thermal ALD cycle RhF6 → purge → Al(CH3)3 → purge → H2 → purge for RhAl on the Al/Rh-terminated (110) surface of RhAl, doses: 10 Pa for 2 s then 100 Pa for 10 s then 100 Pa for 10 s, with 5 s purges | a mean-field microkinetic model on r2SCAN+rVV10//rev-vdW-DF2 (worse than guessing on published processes) (remark: this model missed its lab check; saturation is unsure, as dense layers rebuild the surface; self-limited growth, off the film's composition) | net Al growth per cycle (100 °C): 0.00 atoms/nm² | net Rh growth per cycle (100 °C): 4.8 atoms/nm²
thermal atomic layer deposition of Al3Ti from sequential pulses of Ti(CH3)Cl3 and AlH3(N(CH3)3) on the Al-terminated Al3Ti(110) surface, doses: 10 Pa for 2 s then 100 Pa for 10 s, with 5 s purges | a mean-field microkinetic model on optB88-vdW//rev-vdW-DF2 (worse than guessing on published processes) (remark: this model missed its lab check; the model has no sink for the precursor's carbon, so any that stays limits growth; some by-products' volatility is assumed; saturation is unsure, as dense layers rebuild the surface; the cycles deposit an excess of the co-reactant's metal, off the film's composition; the co-reactant alone keeps depositing its own metal) | net Al growth per cycle (100 °C): 340000 atoms/nm² | net Ti growth per cycle (100 °C): 0.49 atoms/nm²
thermal ALD of RuAl on Al-terminated RuAl(100) from [RuCl2(CO)3]2, then Al(CH3)3, then H2, doses: 10 Pa for 2 s then 100 Pa for 10 s then 100 Pa for 10 s, with 5 s purges | a mean-field microkinetic model on rev-vdW-DF2 (worse than guessing on published processes) (remark: this model missed its lab check; growth from the precursor alone may be false; the model has no sink for the precursor's carbon, so any that stays limits growth; growth, off the film's composition, with solid C favoured; the co-reactant alone keeps depositing its own metal) | net Al growth per cycle (400 °C): 3.0 atoms/nm² | net Ru growth per cycle (400 °C): 0.29 atoms/nm²
three-pulse thermal ALD process for Al3Ta with Ta(CH3O)5 first, AlCl3 second and H2 third on Al-terminated Al3Ta(110), doses: 10 Pa for 2 s then 100 Pa for 10 s then 100 Pa for 10 s, with 5 s purges | a mean-field microkinetic model on RPBE//rev-vdW-DF2 (worse than guessing on published processes) (remark: this model missed its lab check; the model has no sink for the precursor's carbon, so any that stays limits growth; saturation is unsure, as dense layers rebuild the surface; no growth of Al3Ta, with solid Al2O3 favoured; that may be false, as this functional puts deposition too far uphill; not yet steady) | net Al growth per cycle (200 °C): -0.071 atoms/nm² | net Ta growth per cycle (200 °C): 0.055 atoms/nm²
thermal ALD of TiAl on Al-terminated γ-TiAl(110) from Ti(C6H6)2, then Al(N(CH3)2)3, then H2, doses: 10 Pa for 2 s then 100 Pa for 10 s then 100 Pa for 10 s, with 5 s purges | a mean-field microkinetic model on optB88-vdW//rev-vdW-DF2 (worse than guessing on published processes) (remark: this model missed its lab check; the model has no sink for the precursor's carbon, so any that stays limits growth; saturation is unsure, as dense layers rebuild the surface; no growth of TiAl, with solid TiC favoured; that may be false, as this functional puts deposition too far uphill; not yet steady) | net Al growth per cycle (300 °C): 0.00 atoms/nm² | net Ti growth per cycle (300 °C): 0.00 atoms/nm²
thermal ALD process for CoAl with Co(CO)3(NO) as the first precursor and AlH(CH3)2 as the second reactant on Al- and Co-co-terminated CoAl(110), doses: 10 Pa for 2 s then 100 Pa for 10 s, with 5 s purges | a mean-field microkinetic model on optB88-vdW//rev-vdW-DF2 (worse than guessing on published processes) (remark: this model missed its lab check; growth from the precursor alone may be false; the model has no sink for the precursor's carbon, so any that stays limits growth; saturation is unsure, as dense layers rebuild the surface; no growth of CoAl, with solid C favoured; that may be false, as this functional puts deposition too far uphill; not yet steady) | net Al growth per cycle (100 °C): 0.00 atoms/nm² | net Co growth per cycle (100 °C): 0.00 atoms/nm² | net Al growth per cycle (200 °C): 0.23 atoms/nm² | net Co growth per cycle (200 °C): 0.056 atoms/nm²
thermal ALD of IrAl on Al/Ir-terminated IrAl(110) from Ir(Me-amd)(CO)2, then Al(C2H5)3, doses: 10 Pa for 2 s then 100 Pa for 10 s, with 5 s purges, Me-amd: N,N'-dimethylacetamidinate | a mean-field microkinetic model on optB88-vdW//rev-vdW-DF2 (worse than guessing on published processes) (remark: this model missed its lab check; growth from the precursor alone may be false; the precursor already loosens a ligand as it lands; the model has no sink for the precursor's carbon, so any that stays limits growth; no growth of IrAl, with solid C favoured; that may be false, as this functional puts deposition too far uphill; not yet steady) | net Al growth per cycle (100 °C): 0.00 atoms/nm² | net Ir growth per cycle (100 °C): 0.069 atoms/nm² | net Al growth per cycle (400 °C): 0.062 atoms/nm² | net Ir growth per cycle (400 °C): 0.00 atoms/nm²
thermal ALD of CuAl2 on Al-terminated θ-CuAl2(001) from [CuI]3, then Al(C2H5)3, doses: 10 Pa for 2 s then 100 Pa for 10 s, with 5 s purges | a mean-field microkinetic model on RPBE//rev-vdW-DF2 (worse than guessing on published processes) (remark: this model missed its lab check; growth from the precursor alone may be false; saturation is unsure, as dense layers rebuild the surface; unlimited, CVD-like growth from an endless supply of gas, off the film's composition) | net Al growth per cycle (300 °C): 0.00 atoms/nm² | net Cu growth per cycle (300 °C): 1.7 atoms/nm² | net Al growth per cycle (400 °C): 0.00 atoms/nm² | net Cu growth per cycle (400 °C): 17 atoms/nm²
thermal ALD of NiAl on Al/Ni-terminated NiAl(110) from Ni(acac)2, then Al(CH3CH(CH2)CH3)3, doses: 10 Pa for 2 s then 100 Pa for 10 s, with 5 s purges, acac: acetylacetonate | a mean-field microkinetic model on r2SCAN+rVV10//rev-vdW-DF2 (worse than guessing on published processes) (remark: this model missed its lab check; the model has no sink for the precursor's carbon, so any that stays limits growth; no growth of NiAl, with solid C favoured; that may be false, as this functional puts deposition too far uphill) | net Al growth per cycle (100 °C): 0.00 atoms/nm² | net Ni growth per cycle (100 °C): 0.00 atoms/nm² | net Al growth per cycle (200 °C): 0.00 atoms/nm² | net Ni growth per cycle (200 °C): 0.00 atoms/nm² | net Al growth per cycle (300 °C): 0.00 atoms/nm² | net Ni growth per cycle (300 °C): 0.00 atoms/nm²
thermal ALD of Al3Sc on Al/Sc-terminated Al3Sc(111) from ScCp3, then Al(C2H5)3, doses: 10 Pa for 2 s then 100 Pa for 10 s, with 5 s purges | a mean-field microkinetic model on RPBE//rev-vdW-DF2 (worse than guessing on published processes) (remark: this model missed its lab check; the precursor already loosens a ligand as it lands; the model has no sink for the precursor's carbon, so any that stays limits growth; no growth of Al3Sc, with solid C favoured; that may be false, as this functional puts deposition too far uphill) | net Al growth per cycle (200 °C): 0.00 atoms/nm² | net Sc growth per cycle (200 °C): 0.00 atoms/nm²